Calculated properties

Task: estimate the PBEsol result for rock-salt InN(1 1 0) in Fm-3m (8.2 Å thick).
Answer: D(E) averaged from about 0.2 eV below to about 0.2 eV above E<sub>F</sub> 0.234 states/eV per atom

Task: estimate the HSE03 result for TeSe<sub>2</sub> in P1.
Answer: computed band-gap energy 0.49 eV

Q: What does PBE give for Pt3Ni4 in C2/m?
A: The formation energy per atom is -0.03 eV per atom.

Q: What does Tersoff (force field) give for Si3C in R3m?
A: The atomic volume is 14.4 Å3/atom.

Q: What does TPSS give for Cd<sub>3</sub>S<sub>2</sub>Se(0 1 0) in Imm2 (12.6 Å thick) (remark: doubtful: it includes the strain energy of another functional's geometry)?
A: The surface energy γ is 0.34 J m⁻².

Q: What does rSCAN give for Cd<sub>4</sub>H<sub>5</sub>F<sub>3</sub> in P-43m?
A: The computed band-gap energy is 1.28 eV.

Task: estimate the PBE result for ordered Ga<sub>0.5</sub>AlIn<sub>0.5</sub>O<sub>3</sub> in Pm (remark: doubtful: it includes the strain energy of another functional's geometry).
Answer: formation energy per atom -2.25 eV per atom

Q: What does revPBE give for LiAg in I41/amd?
A: The D(E) averaged from about 0.2 eV below to about 0.2 eV above E<sub>F</sub> is 0.330 states/eV per atom and the mean Fermi speed is 8.644 10⁵ m/s.